rVV10 predicts that C$_{31}$H$_{19}$N$_{3}$ in Cc (-1.5% biaxial strain in the (001) plane, other dimensions held) has a direction-averaged hole mass m$_{h}$ (harmonic mean) of 3.376 m_e, an elastic strain energy of 0.482 meV per atom and an average in-plane normal stress (+ tensile, − compressive) of -0.557 GPa.
LDA predicts that Bi$_{3}$SbO$_{2}$S$_{4}$ in Cm (at 1.5 GPa) has a theoretical minimum direct energy gap of 1.163 eV.
r²SCAN gives KPH in P1 (remark: doubtful: two programs disagree under PBEsol) a direction-averaged hole mass m$_{h}$ (harmonic mean) of 2.031 m_e.
PET-OMat-S (machine-learned potential) gives BaMg$_{2}$Ag$_{3}$ in P4/mmm a formation energy of -0.18 eV/atom.
GGA-PBEsol gives TaGeNi$_{12}$Ga$_{2}$ in I4/mmm (-1.5% biaxial strain in the (001) plane) a density of states within about 0.4 eV of the Fermi energy of 0.772 states/eV per atom, an elastic strain energy of 3.889 meV per atom and an average in-plane normal stress (+ tensile, − compressive) of -3.819 GPa.
r²SCAN predicts that orthorhombic Ba2AuN in Cmcm ((001) in-plane biaxial strain of -2%) has an a-axis lattice constant of 3.796 Å, a b of 19.59 Å, a unit-cell edge length c of 5.765 Å, a theoretical density of 7.524 g/cc, an avg. NN distance r$_{NN}$ of 2.823 Å and a smallest first-neighbour distance of nitrogen of 2.659 Å.
GGA-PBEsol predicts that MgCuZn$_{2}$Se$_{4}$ in I$\bar{4}$2m (+2% uniaxial strain along [100]) has a volume per atom of 22.7 Å³/atom.
HSE predicts that Cu$_{3}$SbTe$_{4}$ in Pmm2 (Aem2 order) has a density of states within about 0.4 eV of the Fermi energy of 0.315 states/eV per atom.
mBEEF gives MgCo2Pb in P4/mmm (on the lattice of MgCo2Sn) a magnetic moment per atom of 0.32 Bohr magnetons per atom.
vdW-DF gives SrCoHgGa2 in P4/mmm a density of states within about 0.2 eV of the Fermi energy of 0.618 states/eV per atom.
GGA-PBEsol predicts that Ga$_{2}$AlN$_{3}$ in C222 has a bulk modulus B$_{0}$ of 193 GPa.
GGA-PBEsol gives SrFeSn$_{3}$ in I4mm a magnetic moment per atom of 0.26 Bohr magnetons per atom.
GGA-PBEsol predicts that Co$_{4}$Si in I4/m (spins 120° spiral) has an avg. NN distance r$_{NN}$ of 2.406 Å.
HSE06+D3(BJ) predicts that WMo$_{3}$S$_{7}$Se in P3m1 has a volume per atom of 16.9 Å³/atom.
LAK predicts that RhCu$_{5}$ in P4/mmm has a density of states within about 0.2 eV of the Fermi energy of 0.616 states/eV per atom.
GGA-PBEsol predicts that VMo$_{4}$Sn in Cmmm has a volume per atom of 15.6 Å³/atom.